Computed values

Ge2SeTe (Pmc21) was studied in rev-vdW-DF2, where its formation energy per atom equals -0.14 eV/atom.
Within DFT (PBEsol), a neutral missing manganese atom (next to 4 Co and 4 Fe) in Fe2CoMn2 (I4mm) (25-atom cell) is found to have a density of electronic states g(E) within roughly 0.4 eV on either side of the Fermi level of 1.231 states/eV per atom, a spin polarization near EF of 37.09 %, a M_tot per cell of 41.91 μB and a maximum local spin moment of 2.396 μB.
A sheet of PbIBr was studied in DFT-LDA, where its ω_max(Γ) of the simulation cell equals 139.3 1/cm.
Within r2SCAN meta-GGA, CdZnSe2(11-20) surface (P3m1) (4.1 Å film) is found to have an EA of 3.44 eV.
NaLiTaNbO6 (R3) was studied in SevenNet-0 (machine-learned potential), where its G_VRH equals 31.23 GPa, its E_Hill equals 81.32 GPa, its elastic modulus C11 equals 171.1 GPa, its elastic modulus C12 equals 84.69 GPa, its elastic modulus C13 equals 24.36 GPa and its elastic modulus C33 equals 79.43 GPa.
A neutral native silicon interstitial in Zn4GeSiO8 (I-4) (28-atom cell, from the pure elements) was studied in optB88-vdW (remark: doubtful: it includes the strain energy of another functional's geometry), where its formation energy equals 1.92 eV.
wurtzite tin carbide(11-20) surface (8.9 Å film, hydrogen-capped) was studied in DFT (PBE), where its calculated minimum direct band gap equals 2.196 eV.
IrPt2NiSi4 (Pm) was studied in DFT (PBE), where its density of electronic states g(E) within roughly 0.4 eV on either side of the Fermi level equals 0.270 states/eV per atom.
MgCdSSe (P3m1) was studied in r2SCAN meta-GGA, where its calculated minimum direct band gap equals 2.238 eV.
Within DFT (PBEsol), Re2C(10-10) surface (P63/mmc) (5.0 Å film) (remark: doubtful: it includes the strain energy of another functional's geometry) is found to have a specific surface energy of 3.67 J/m^2.
Within PET-MAD-S 1.6 (machine-learned potential), Al4InAs3Sb2 (Cm) is found to have an average volume per atom of 26.5 Å^3/atom.
A (001)-oriented surface of MoO2 (molybdenum dioxide) (Fd-3m) (4.1 Å film) was studied in LDA+U, where its workfunction equals 5.38 eV. In experiments on MoO2 (P21/c), the work function is 5.9 eV (photoemission spectroscopy).
Within HSE06 hybrid DFT, the (11-20) surface of CdHgZn3S5 (R3m) (7.8 Å film) is found to have a calculated minimum direct band gap of 2.722 eV.
Cs2Rb3KBr6 (Cmmm) was studied in r2SCAN meta-GGA, where its vt (polycrystal) equals 1.537 km s⁻¹ and its Debye characteristic temperature from elastic data equals 153.4 K.
Cadmium incorporated on the aluminum sublattice (site 7 of 7) in Al13Os4 (P-1) (1 in 26) was studied in r2SCAN+rVV10, where its density of electronic states g(E) within roughly 0.4 eV on either side of the Fermi level equals 0.274 states/eV per atom.
Within DFT (PBEsol), the (001) surface of KNaTe (Pnma) (13.9 Å film) is found to have a calculated minimum direct band gap of 1.868 eV.
Cs2SiAs2 (Ibam) was studied in HSE06@PBE, where its calculated VBM–CBM gap equals 1.79 eV.
The (10-10) surface of Li3Al2GaO6 (P31m) (4.6 Å film) was studied in HSE06@PBE, where its EA equals 3.45 eV.
TiGeSi(110) surface (Fdd2) (8.5 Å film) was studied in r2SCAN meta-GGA, where its specific surface energy equals 1.60 J/m^2.
A free-standing 2D crystal of ZrS2 (zirconium disulfide) was studied in HSE06 hybrid DFT, where its calculated largest gap near EF equals 1.916 eV and its calculated energy gap between occupied and unoccupied states equals 1.916 eV.
SnWO4 (tin tungstate) (I41md) was studied in DFT (PBEsol), where its formation energy per atom equals -1.74 eV/atom. Experiment gives SnWO4 (phase not stated) a formation enthalpy of -1163 kJ/mol (298 K).
A sheet of In2SeS (R3m) (2 layers) was studied in PBE+D3(BJ) (remark: doubtful), where its EA equals 4.86 eV.
Niobium incorporated on the hafnium sublattice (site 3 of 4) in Hf4S2Se3Te3 (P3m1) (1 in 12) was studied in PBE+D3(BJ) (remark: doubtful), where its density of electronic states g(E) within roughly 0.4 eV on either side of the Fermi level equals 0.269 states/eV per atom.
Si2Sb3AsO14 (P3) was studied in r2SCAN meta-GGA (remark: doubtful: the cell and its end members may not have kept one structure), where its E_mix (ref. SiSb2O7 and SiAs2O7, both P63/m) equals 9.843 meV atom⁻¹.